PBE0-D3(BJ) on r2SCAN+rVV10 geometries predicts that the reaction Hf-N + H2 → Hf-H + H-N of one molecule with one Hf-N bond in a-Hf<sub>2</sub>Si<sub>2</sub>O<sub>5</sub>N<sub>2</sub> (at one 2.01 Å bond picked for a low transition state, with the attacked Hf bonded to 3 O and 2 N, and the leaving N to 4 Hf at angles of 96°, 103° and 151° to the bond) (remark: the same calculation in r2SCAN+rVV10 missed its lab check on reaction energies; a learned potential made the glass; other bonds change too; the search is unsure in glasses with a metal; the attacked bond doesn't fully break) has a reaction energy (from the free gas and the empty glass, negative if favourable) of -0.43 eV.

RPBE//rev-vdW-DF2 gives the reaction CH3C(CH2)CH2* → CH2CCH2* + CH3* on Al/Cu-terminated η2-CuAl(001) (axes b < c < a) (remark: not checked against measurements) a reaction energy (each species adsorbed separately) of -0.04 eV.